{"formula": "Mg5Pd2", "sg": "P63/mmc", "case": "(0001) facet, outermost layer half a layer of Mg, subsurface 3 Mg", "xc": "r2SCAN meta-GGA", "E_surf [J/m²]": 0.9}
{"formula": "KYO2", "sg": "R-3m", "case": "(10-14) facet, outermost layer O, subsurface KY, from the bulk band edges", "xc": "r2SCAN meta-GGA", "conduction band minimum below the vacuum level [eV]": -0.2}
{"formula": "Nb2Ir2InSb", "sg": "I-42d", "case": "(110) surface, ending in Nb2Ir2InSb over Nb2Ir2InSb", "xc": "r2SCAN meta-GGA", "calculated electronic band gap of the surface [eV]": 0.00}
{"formula": "C6H18FeHgN4Sb2Se5", "sg": "P-1", "xc": "r²SCAN+rVV10", "E_exf [meV/Å^2]": 19.4, "exfoliation energy per atom [meV/atom]": 21, "depth of the monolayer valence band maximum below the vacuum level [eV]": 3.36}
{"formula": "thiospinel CoRh2S4", "case": "(1 0 0) facet, outermost layer Co, subsurface 2 S", "xc": "r2SCAN meta-GGA", "WF [eV]": 5.2}
{"formula": "Cu2CdGeTe2Se2", "sg": "C2", "case": "(11-1) surface, ending in Ge over CdTeSe, from the bulk band edges", "xc": "r²SCAN+rVV10", "ionization energy [eV]": 5.1}
{"formula": "LiLa2HO3", "sg": "Immm", "case": "(011) surface, ending in LiH over O, from the bulk band edges", "xc": "HSE06 hybrid DFT", "conduction band minimum below the vacuum level [eV]": 2.6}
{"formula": "La3BO3N2", "sg": "Pnma", "case": "(0 0 1) facet, outermost layer La, subsurface O, from the bulk band edges", "xc": "HSE06 hybrid DFT", "ionization energy [eV]": 3.4}
{"formula": "AgMoO2(PO4)", "sg": "P21/c", "case": "fluorine substituting for oxygen, 4e site (0.04, 0.16, 0.76)", "xc": "r²SCAN with HSE06 band edges", "zero-phonon line (ZPL) for hole capture at q = 0 [eV]": 2.04, "relaxation energy E_rel (hole capture, initial charge 0) [eV]": 0.87, "mean phonon energy ħω for hole capture at q = 0 [meV]": 88, "classical hole capture barrier (q = 0) [eV]": 0.39, "peak emission energy Eem for hole capture at charge 0 (if radiative) [eV]": 1.17, "300 K emission peak width (FWHM) for capture of a VBM hole by the 0 charge state [eV]": 0.67}
{"formula": "LaCO", "sg": "C2/m", "case": "(001) surface, ending in O over La, from the bulk band edges", "xc": "HSE06 hybrid DFT", "conduction band minimum below the vacuum level [eV]": 1.6}
{"formula": "B27 TiSi", "case": "dilute Sb dopant", "xc": "r2SCAN meta-GGA", "remark": "it replaces Si; with a chemical potential of -0.59 eV for the replaced atom", "enthalpy of dissolution of the solute from its elemental form [eV]": 1.36}
{"formula": "C10H10Na2O8S2", "sg": "P21/c", "case": "nitrogen substituting for oxygen, Wyckoff 4e, x = 0.18, y = 0.61, z = 0.84, equilibrated with the competing phases the compound would decompose into", "xc": "r²SCAN+rVV10 with HSE06 band edges", "defect formation energy at the valence band maximum (q = +1) [eV]": 2.18, "defect formation energy at the valence band maximum (q = 0) [eV]": 2.35, "defect formation energy at the valence band maximum (q = -1) [eV]": 5.31}
{"formula": "MgCd2ZnTe4", "sg": "I-4", "xc": "r²SCAN+rVV10", "calculated direct gap Eg,dir with spin-orbit coupling included [eV]": 1.49}
{"formula": "La2MgGa7", "sg": "P-4m2", "case": "(0 0 1) facet, outermost layer half a layer of La, subsurface Ga", "xc": "r2SCAN meta-GGA", "γ_avg [J/m²]": 0.99, "isotropic part of the mean tensile surface stress [N/m]": 1.3}
{"formula": "Ta3SIBr6", "sg": "P3m1", "xc": "r²SCAN+rVV10", "calculated direct gap Eg,dir with spin-orbit coupling included [eV]": 1.01}
{"formula": "Cr3IrN", "sg": "Pm-3m", "case": "(1 0 0) facet, outermost layer CrIr, subsurface Cr2N and, on the other side, outermost layer Cr2N, subsurface CrIr", "xc": "r2SCAN meta-GGA", "γ_avg [J/m²]": 2.02, "isotropic part of the mean tensile surface stress [N/m]": 1.4}
{"formula": "fergusonite YNbO4", "case": "hydrogen at an interstitial site, defect formation energy minimized over growth conditions", "xc": "r²SCAN with HSE06 band edges", "remark": "further charges may be stable", "defect formation energy at the valence band maximum (q = +1) [eV]": -1.87, "defect formation energy at the valence band maximum (q = 0) [eV]": 2.34, "defect formation energy at the valence band maximum (q = -1) [eV]": 6.12}
{"formula": "Gd7YO12", "sg": "I212121", "case": "neutral oxygen vacancy, Wyckoff 8d, x = 0.1, y = 0.14, z = 0.37, oxygen-rich growth", "xc": "r2SCAN meta-GGA", "E_form [eV]": 6.8}
{"formula": "cubic BAs", "sg": "F-43m", "case": "defect pair of silicon substituting for arsenic and an arsenic vacancy", "xc": "HSE06 hybrid DFT", "remark": "Si_As–v_As(-2) can rearrange into a lower defect; shallow levels aren't counted", "lowest stable charge state [e]": -2}
{"formula": "La3SbSe6", "sg": "Cmc21", "case": "(0 2 1) facet, outermost layer Se, subsurface Sb, from the bulk band edges", "xc": "r²SCAN+rVV10", "ionization energy [eV]": 5.2}
{"formula": "NbS2", "sg": "P63/mmc", "xc": "r²SCAN+rVV10", "E_exf [meV/Å^2]": 22.7, "exfoliation energy per atom [meV/atom]": 73, "depth of the monolayer valence band maximum below the vacuum level [eV]": 6.33, "monolayer electron affinity [eV]": 6.05}
{"formula": "ordered Ga0.25Al0.75Sb", "sg": "P-43m", "case": "native antimony interstitial", "xc": "HSE06 hybrid DFT", "remark": "further charges may be stable", "(+/−) level relative to the valence band maximum [eV]": 0.83, "(+/−) level's depth below the conduction band minimum [eV]": 0.29}
{"formula": "KSm(SO4)2·H2O", "sg": "P21/c", "case": "(110) surface, ending in O over KO and KH, from the bulk band edges", "xc": "HSE06 hybrid DFT", "remark": "4f levels left out", "ionization energy [eV]": 8.3}
{"formula": "Na4P4O8N4H4·2H2O", "sg": "C2/c", "case": "(100) surface, ending in half a plane of Na2H2 over O, from the bulk band edges", "xc": "HSE06 hybrid DFT", "ionization energy [eV]": 5.5}
{"formula": "Ca4Pd4Si3", "sg": "C2/c", "case": "(001) surface, ending in half a plane of Si over CaPd", "xc": "r2SCAN meta-GGA", "displacement of surface silicon atoms away from the middle of the slab [Å]": -0.29}
{"formula": "delta′-SrSiO3", "case": "aluminum substituting for silicon, 4e site, x = 0.16, y = 0.09, z = 0.41, in the growth limit that most favours the defect", "xc": "r²SCAN with HSE06 band edges", "defect formation energy at the valence band maximum (q = +1) [eV]": 1.16, "defect formation energy at the valence band maximum (q = 0) [eV]": 2.17, "defect formation energy at the valence band maximum (q = -1) [eV]": 3.43}
{"formula": "BN", "sg": "F-43m", "case": "defect pair of magnesium substituting for boron and hydrogen at an interstitial site", "xc": "HSE06 hybrid DFT", "remark": "shallow levels aren't counted", "highest stable q [e]": 1, "lowest stable charge state [e]": -2}
{"formula": "wurtzite GaSb", "sg": "P63mc", "case": "(11-20) surface, ending in GaSb over GaSb", "xc": "r²SCAN+rVV10", "E_surf [J/m²]": 0.6}
{"formula": "CuAlSnSe4", "sg": "I-4", "case": "self-trapped hole (STH)", "xc": "r²SCAN+rVV10", "remark": "no self-trapped carrier was found", "self-trapping energy EST [eV]": 0.00}
{"formula": "alpha-PbO", "sg": "P4/nmm", "case": "N on O's site, in the growth that favours it most", "xc": "r²SCAN+rVV10 with HSE06 band edges", "remark": "further charges may be stable", "formation energy with the Fermi level at midgap [eV]": 2.60}
{"formula": "Ho2NiSn6", "sg": "Cmmm", "case": "(1 1 0) facet, outermost layer Sn, subsurface Ho", "xc": "r2SCAN meta-GGA", "displacement of surface tin atoms away from the middle of the slab [Å]": -0.06}
{"formula": "scheelite-type KTcO4", "sg": "I41/a", "case": "Mo on Tc's site", "xc": "r²SCAN with HSE06 band edges", "remark": "further charges may be stable", "full width at half maximum of the emission band at 300 K for electron capture at charge 0 [eV]": 0.61}